{"compound": "step MoF* → Mo* + F* on the Si-terminated Mo3Si(110) surface with a Si precoverage of 14.8 nm⁻²", "system": "surface cell area 1.35 nm²", "method": "r2SCAN+rVV10//rev-vdW-DF2", "remark": "the same calculation in rev-vdW-DF2 missed its lab check on clean surfaces' barriers; the surface itself rearranges; the layer rearranges into a higher form than its reference, and a lower one may exist; an adsorbed state may be short-lived; the layer has a lower arrangement that the search missed; the barrier may be too high, as the path starts above the reactants' lowest state; the saddle has no imaginary mode on a rigid slab; a lower path, on which other bonds change too, may exist", "reverse activation barrier from the separately adsorbed products [eV]": 0.63}
{"compound": "cleavage of Si3H8* into SiH3SiHSiH3* + H* on a NbSi2(10-12) slab terminated by Si and pre-covered by 7.8 CH3O per nm²", "system": "surface cell area 1.53 nm²", "method": "r2SCAN+rVV10//rev-vdW-DF2", "remark": "the same calculation in rev-vdW-DF2 missed its lab check on clean surfaces' barriers; the surface itself rearranges; the layer rearranges into a higher form than its reference, and a lower one may exist; the barrier may be too low, as DFT didn't follow the whole path", "reverse activation barrier from the separately adsorbed products [eV]": 1.41}
{"compound": "surface reaction N2H4(ads) → 2 NH2(ads) on Ir(111) with 1.9 preadsorbed Cp ligands per nm²", "system": "surface cell area 1.61 nm²", "method": "rev-vdW-DF2", "remark": "this method missed its lab check on clean surfaces' barriers; the layer rearranges into a lower form than its reference; the layer has a lower arrangement that the search missed", "reverse activation barrier from the separately adsorbed products [eV]": 1.29}
{"compound": "the reaction Si2H6* → 2 SiH3* on Ni-terminated δ-Ni2Si(100) (axes b < a < c) precovered with 13.4 Si per nm²", "system": "1.05 nm² cell", "method": "RPBE//rev-vdW-DF2", "remark": "the surface itself rearranges", "reverse activation barrier from the separately adsorbed products [eV]": 2.70}
{"compound": "splitting of CCHCH2CCCHCHC* into CCH2CHC* and CCHCHC* on the (211) face of rhodium with preadsorbed oxygen at 5.6 × 10¹⁴ cm⁻²", "system": "surface cell area 1.07 nm²", "method": "rev-vdW-DF2", "remark": "this method missed its lab check on clean surfaces' barriers; the layer rearranges into a higher form than its reference, and a lower one may exist; the barrier may be too high, as the path starts above the reactants' lowest state; the saddle has no imaginary mode on a rigid slab; the surface itself rearranges; the search may have missed a lower arrangement of the layer", "reverse activation barrier from the separately adsorbed products [eV]": 1.61}
{"compound": "Si3H8* dissociation to SiH3SiHSiH3* and H* on the Co/Si-terminated CoSi(100) surface at a preadsorbed PF3 coverage of 4.3 nm⁻²", "system": "surface cell area 1.17 nm²", "method": "RPBE//rev-vdW-DF2", "remark": "an adsorbate has partly split; further bonds break past the saddle", "reverse activation barrier from the separately adsorbed products [eV]": 0.78}
{"compound": "the reaction TaF5* → TaF4* + F* on Si-terminated TaSi2(10-12) precovered with 15.7 Si per nm²", "system": "1.53 nm² cell", "method": "optB88-vdW//rev-vdW-DF2", "remark": "the same calculation in rev-vdW-DF2 missed its lab check on clean surfaces' barriers; the surface itself rearranges; the layer rearranges into a lower form than its reference; the layer has a lower arrangement that the search missed; the layer is metastable; the top lies below the separated reactants or products", "reverse activation barrier from the separately adsorbed products [eV]": -0.02}
{"compound": "TiBr* → Ti* + Br* on Al-terminated Al3Ti(110) with 5.7 Al(CH3)/nm² precoverage", "system": "surface cell area 1.4 nm²", "method": "optB88-vdW//rev-vdW-DF2", "remark": "the same calculation in rev-vdW-DF2 missed its lab check on clean surfaces' barriers; the layer rearranges into a lower form than its reference; an adsorbed state may be short-lived; the layer has a lower arrangement that the search missed; the barrier may be too high, as the path starts above the reactants' lowest state; the saddle has no imaginary mode on a rigid slab; counts from the reactant's rearranged layer; the top may be too high, as its layer is in a higher form than the reactant's; the search may have missed a lower arrangement of the layer", "reverse activation barrier from the separately adsorbed products [eV]": 0.86}
{"compound": "decomposition of adsorbed Si2H6 to adsorbed SiH3SiH2 and adsorbed H on silicon-terminated C54 TiSi2(111) with 5.9 preadsorbed iodine atoms per square nanometer", "system": "surface cell area 1.36 nm²", "method": "RPBE//rev-vdW-DF2", "remark": "the surface itself rearranges; the layer rearranges into a higher form than its reference, and a lower one may exist; the layer has a lower arrangement that the search missed", "reverse activation barrier from the separately adsorbed products [eV]": 0.52}
{"compound": "bond-breaking step H2O* → OH* + hydrogen adatom on molybdenum (110) with a preadsorbed CO density of 12.5 nm⁻²", "system": "surface cell area 1.12 nm²", "method": "RPBE//rev-vdW-DF2", "reverse activation barrier from the separately adsorbed products [eV]": 1.41, "energy of the transition state less that on the clean surface, both relative to the gas [eV]": 1.18}
{"compound": "reaction H2* + Cl* → HCl* + H* on Al-terminated Al3Ta(110) precovered with 8.6 Cl per nm²", "system": "surface cell area 1.4 nm²", "method": "rev-vdW-DF2", "remark": "this method missed its lab check on clean surfaces' barriers; the surface itself rearranges; the layer rearranges into a lower form than its reference; the layer has a lower arrangement that the search missed; may include a further rebuilding of the surface", "reverse activation barrier from the separately adsorbed products [eV]": 1.57}
{"compound": "the reaction Si3H8* → SiH3SiHSiH3* + H* on Si-terminated NiSi2(111) precovered with 8.7 Cl per nm²", "system": "1.15 nm² cell", "method": "RPBE//rev-vdW-DF2", "remark": "the surface itself rearranges", "reverse activation barrier from the separately adsorbed products [eV]": 0.92, "energy of the transition state relative to the gas-phase reactant [eV]": 2.91, "energy of the transition state less that on the clean surface, both relative to the gas [eV]": 2.01}
{"compound": "dissociation of adsorbed SiHCl3 into SiHCl2* and Cl* on Si-terminated MoSi2(112) (tetragonal phase) bearing 1.8 C6H6 per nm²", "system": "surface cell area 1.65 nm²", "method": "rev-vdW-DF2", "remark": "this method missed its lab check on clean surfaces' barriers; an adsorbed state may be short-lived; a lower path may have been missed; the saddle is mainly another motion than the bond's breaking", "reverse activation barrier from the separately adsorbed products [eV]": 1.49}
{"compound": "bond scission step AlH(CH3)2* → Al(CH3)2* + H* on the Al/Sc-terminated (111) facet of Al3Sc at an initial coverage of 8.6 Cl* per nm²", "system": "surface cell area 1.16 nm²", "method": "RPBE//rev-vdW-DF2", "remark": "the layer rearranges into a higher form than its reference, and a lower one may exist; the saddle has no imaginary mode on a rigid slab; the top lies below the separated reactants or products", "reverse activation barrier from the separately adsorbed products [eV]": 0.73}
{"compound": "surface reaction SiHCl3* → SiHCl2* + Cl* on silicon-terminated CoSi2(111) precovered with 0.7 iPr-dad/nm²", "system": "1.49 nm² cell, iPr-dad: 1,4-diisopropyl-1,4-diazabutadiene", "method": "RPBE//rev-vdW-DF2", "reverse activation barrier from the separately adsorbed products [eV]": 1.68, "energy of the transition state relative to the gas-phase reactant [eV]": 1.29}
{"compound": "decomposition of SiH3Cl* to SiH3* + Cl* on Ni/Si-terminated NiSi(111) preloaded with 1.9 (Cp)/nm²", "system": "surface cell area 1.54 nm²", "method": "optB88-vdW//rev-vdW-DF2", "remark": "the same calculation in rev-vdW-DF2 missed its lab check on clean surfaces' barriers", "reverse activation barrier from the separately adsorbed products [eV]": 1.67, "energy of the transition state relative to the gas-phase reactant [eV]": -0.28}